the gas-phase dissociative ionization e⁻ + CH2(SiCl3)2 → SiCl3CH2SiCl2⁺ (rearranged) + Cl + 2 e⁻, parent molecule: bis(trichlorosilyl)methane by B2GP-PLYP-D3(BJ)//ωB97X-D3(BJ) (remark: not checked against measurements) => thermodynamic threshold (T = 0 K) 11.39 eV
the gas-phase dissociative ionization e⁻ + PH2(OtBu) → PH(OtBu)⁺ + H + 2 e⁻ by ωB97M-V//ωB97X-D3(BJ) (remark: not checked against measurements) => thermodynamic threshold (T = 0 K) 10.53 eV
gas-phase ion-pair formation e⁻ + MoCpF → MoF⁺ + Cp⁻ + e⁻ by PBE0-D3(BJ)//ωB97X-D3(BJ) (remark: not checked against measurements) => thermodynamic threshold (T = 0 K) 10.23 eV
electron-induced dipolar dissociation of gaseous VO(OH) into VO⁺ and OH⁻ by ωB97M-V//ωB97X-D3(BJ) (remark: not checked against measurements) => thermodynamic threshold (T = 0 K) 10.06 eV